We ran optB88-vdW//r2SCAN+rVV10 on the reaction [C6H6N]* + Ta(NMe2)5 → NMe2* + [C6H6N]Ta(NMe2)4 (Ta(NMe2)5 = pentakis(dimethylamido)tantalum) at a full inhibitor layer of aniline (bound by aniline → C6H6N* + ½ H2; 5.4 per nm²), less one molecule per cell, on clean copper (111) surface (1.48 nm² supercell) (remark: not checked against measurements; a surface atom is drawn up, over an unknown barrier; an inhibitor lifts off the surface, over an unknown barrier; from a constrained structure, not a true saddle; the products lie above the transition state) and found that its transition-state energy (relative to the separated reactants) is 0.89 eV.
When the reaction Si3H8 → SiH(SiH3)2* + H* (with one of the surface's OH pulled off it and onto the Si in the product's settled form, so that the unit has no bond to the surface) on amorphous Al2O3 surface bearing 7.2 OH groups per nm² (1.11 nm² supercell) is calculated with optB88-vdW//r2SCAN+rVV10 (remark: r2SCAN+rVV10 missed its lab check on barriers; a higher saddle may lie on the way; one patch of a glass that a learned potential made; the slab has a lower form), the transition-state energy (relative to the separated reactants) is 0.62 eV.
When the reaction [C4H11O3Si]H* + MoO2Cl2 → [C4H11O3Si]MoO2Cl* + HCl at a full inhibitor layer of butyltrihydroxysilane (bound by Si(nBu)(OH)3 → SiC4H11O3* + ½ H2; 5.2 per nm²) on clean molybdenum (110) surface (1.54 nm² supercell) is calculated with rev-vdW-DF2//r2SCAN+rVV10 (remark: not checked against measurements; from a constrained structure, not a true saddle; the reference layer relaxed to a lower form; the top may be a constrained point on the way into the layer), the transition-state energy (relative to the separated reactants) is 0.83 eV.
When the reaction MoCl5 → MoCl4* + Cl* at a full inhibitor layer of butanal (bound by butanal → C4H7O* + ½ H2; 5.4 per nm²) on clean platinum (111) surface (1.67 nm² supercell) is calculated with r2SCAN+rVV10 (remark: not checked against measurements; the inhibitors move aside, over an unknown barrier; the reference layer relaxed to a lower form), the transition-state energy (relative to the separated reactants) is 0.41 eV and the shift of the transition-state energy by the inhibitor (inhibited less uninhibited surface, each at its best site) is 3.52 eV.